According to r2SCAN+U, tetragonal BiNiIrO6 (P4_2nm) (at 600 K) has a frequency below which heat is carried (50%) of 62 cm-1 and a frequency below which heat is carried (90%) of 134 cm-1.
At the r2SCAN+rVV10 level, Ga4BiAs3 (Amm2) (at 600 K) shows a frequency below which heat is carried (50%) of 49 cm-1 and a frequency below which heat is carried (90%) of 112 cm-1.
According to r2SCAN meta-GGA, SrRu2O6 (P-31m) (at 600 K) has a frequency below which heat is carried (50%) of 74 cm-1 and a frequency below which heat is carried (90%) of 273 cm-1.
According to r2SCAN+U, gamma-LiFeO2 (I41/amd) (at 300 K) has a frequency below which heat is carried (50%) of 77 cm-1 and a frequency below which heat is carried (90%) of 305 cm-1.
According to r2SCAN+rVV10, beta-ZrNI (at 300 K) has a frequency below which heat is carried (50%) of 59 cm-1 and a frequency below which heat is carried (90%) of 140 cm-1.
At the r2SCAN meta-GGA level, Ag2ZnSnS4 (I-4) (at 300 K) shows a frequency below which heat is carried (50%) of 30 cm-1 and a frequency below which heat is carried (90%) of 97 cm-1.
At the r2SCAN meta-GGA level, La2HfO5 (Pnma) (at 600 K) shows a frequency below which heat is carried (50%) of 47 cm-1 and a frequency below which heat is carried (90%) of 141 cm-1.
At the r2SCAN+rVV10 level, monoclinic Ca4Te2SeS (P2/m) (at 300 K) shows a frequency below which heat is carried (50%) of 44 cm-1 and a frequency below which heat is carried (90%) of 113 cm-1.
At the r2SCAN+U level, AgNi2TeO6 (P1) (at 600 K) shows a frequency below which heat is carried (50%) of 57 cm-1 and a frequency below which heat is carried (90%) of 129 cm-1.
According to r2SCAN meta-GGA, orthorhombic Mg3Nb2O8 (Cmce) (at 300 K) has a frequency below which heat is carried (50%) of 75 cm-1 and a frequency below which heat is carried (90%) of 193 cm-1.
According to r2SCAN meta-GGA, ζ-Nb2O5 (at 600 K) has a frequency below which heat is carried (50%) of 75 cm-1 and a frequency below which heat is carried (90%) of 392 cm-1.
According to r2SCAN meta-GGA, orthorhombic ZnTa2O6 (Pbcn) (at 300 K) has a frequency below which heat is carried (50%) of 55 cm-1 and a frequency below which heat is carried (90%) of 231 cm-1.
At the r2SCAN meta-GGA level, Mg2SeS (P-4m2) (at 600 K) shows a frequency below which heat is carried (50%) of 60 cm-1 and a frequency below which heat is carried (90%) of 133 cm-1.
According to r2SCAN meta-GGA, monoclinic NaNd2RuO6 (P2_1/c) (at 600 K) has a frequency below which heat is carried (50%) of 48 cm-1 and a frequency below which heat is carried (90%) of 188 cm-1.
According to r2SCAN+U, Cr3BO6 (Pnma) (at 600 K) has a frequency below which heat is carried (50%) of 107 cm-1 and a frequency below which heat is carried (90%) of 210 cm-1.
At the r2SCAN meta-GGA level, monoclinic LiEuP4O12 (C2/c) (at 600 K) shows a frequency below which heat is carried (50%) of 52 cm-1 and a frequency below which heat is carried (90%) of 511 cm-1.